Computed values

* non-crystalline In–Ga–Zn oxide with [In]:[Ga]:[Zn] = 5:1:3, Zn atom (bonded to 4 O; 3.83 Å from the defect) at an O vacancy holding one H (charge -1; as H on metal; the missing O was bonded to 1 Ga and 2 Zn; nearest metals In at 1.6 Å, In at 1.8 Å, Zn at 1.9 Å, Zn at 3.5 Å and In at 3.6 Å): DFT-r2SCAN (remark: such values missed their lab check; a learned potential made the glass; it may ionize in a larger cell; metals trap two of the electrons, and in HSE06 such forms are almost never as stable as charge +1; the sign means little, as η is near 1) quadrupole coupling C_Q of ⁶⁷Zn 17.7 MHz, field-gradient asymmetry η 0.98
* cubic diamond (C), Si interstitial (Si_i), using elemental reference phases for the atomic chemical potentials: rev-vdW-DF2 with HSE06 band edges (remark: a lower state may be missing; not converged with the cell's size; not checked against measurements) formation energy with Fermi level in mid gap 16.17 eV, most stable charge with Fermi level in mid gap 0.00 e
* amorphous Ga2O3, O atom (neighbours Ga at 1.84 Å (which has 4 O), Ga at 1.87 Å (4 O), Ga at 2.01 Å (5 O)), pristine, quenched model 4, 1 eV broadening, energies calibrated against the measured ZnO peak: r2SCAN with half a core hole (remark: not checked against measurements; a learned potential made the glass) peak cross-section of the O K-edge absorption (1st of 4 peaks) 1.19 Mb, peak cross-section of the O K-edge absorption (2nd of 4 peaks) 0.84 Mb, peak cross-section of the O K-edge absorption (3rd of 4 peaks) 0.81 Mb, peak cross-section of the O K-edge absorption (4th of 4 peaks) 0.61 Mb
* wurtzite AlN with 16.7% Y on the cation sublattice, film orientation (0001), +3% biaxial strain, single quasi-random Al40Y8N48 supercell, mono-domain: DFT (LDA) (remark: the same calculation in r2SCAN+rVV10 missed its lab check) piezoelectric constant d33,f of a clamped film (along its normal) 11.61 pm/V
* Mo(s) formation from Mo(C6H6)2(g) and 6 N2H4(g) with 12 HCN(g) and 12 H2(g) as by-products: r2SCAN+rVV10//rev-vdW-DF2 (remark: this method missed its lab check, putting depositions too far uphill) electronic reaction energy 14.71 eV, reaction free energy with each gas at 1 bar (200 °C) -0.43 eV, reaction free energy with each gas at 1 bar (300 °C) -2.88 eV, reaction free energy with each gas at 1 bar (400 °C) -5.36 eV
* oxidation of the Si–Si bond in the silicon cluster model Si(SiH3)2(OH)-SiH3 by ClO⁻ in aqueous solution, explicit solvation by 3 extra waters, 1 molar etchant, oxidation in more than one elementary step: PBE0-D3(BJ)/SMD//B3LYP-D4 (remark: this method missed its lab check) Gibbs energy barrier at 25 °C (largest rise from the reactants or any minimum reached first) 40.5 kJ/mol, log10 of the Eyring rate per bond in s⁻¹ (25 °C, 1 mol/L of etchant) 5.7
* tetragonal (P42/nmc) HfO2 with Zr on 25% of the cation sites, the dopants occupying adjacent cation planes in turn, normal to the b axis of the polar phase, variable-cell relaxation to zero stress, Hf24Zr8O64 supercell: r2SCAN+rVV10 density 9.461 g/cm³, effective polar phonon frequency 161 cm-1
* diamond cubic Si in Fd-3m, vanadium (V, which isn't a vacancy) on Si's site, charge 0, spin 1/2, about D2d symmetry, nucleus: Si with 4 Si at 2.35 to 2.36 Å, 3.88 Å from the atom with the most spin, mean of 8 alike: PBEsol on HSE06 geometries (remark: the ground state is unsure; not a gapped ground state in this method; sensitive to the k-mesh) net spin on the atom (in its Voronoi cell) 0.002 electrons